{"compound": "alpha-cristobalite SiO2 (101) surface carrying 4.9 × 10¹⁴ single silanols/cm²", "system": "band of the Si-O stretch of O bonded to Hf and Si (mixed with the Hf-O stretch of O bonded to Hf and Si; motion of the slab's own bonds; one mode per cell) at the reacting site after the step O-Hf(C5H5)(NMe2)2* → O-HfH(C5H5)(NMe2)* + MeN=CH2 (earlier: HfCp(NMe2)3 binds at O-H and loses NMe2 as HNMe2), computational cell 1.6 nm² in area", "method": "rev-vdW-DF2", "remark": "the product may have lower forms", "⟨d⟩ of the stretching bonds [Å]": 1.619}
{"compound": "Si(100)-(2×1) surface made up of H–Si–Si–OH dimers with all OH groups on one side of the row", "system": "band of the Si-O stretch of O bonded to Hf and Si (mixed with the Hf-O stretch of O bonded to Hf and Si; one mode per cell) at the reacting site after the step O-H* + HfCl4 → O-HfCl3* + HCl, computational cell 1.2 nm² in area", "method": "GGA-PBEsol", "remark": "the product may have lower forms", "⟨d⟩ of the stretching bonds [Å]": 1.660}